Computed values

We ran PET-MAD-S 1.6 (machine-learned potential) on GeSi7 (space group P-4m2) (-2% biaxial strain in the (001) plane) and found that its lowest ω_opt(Γ) (< 0 if imaginary) is 107.6 1/cm.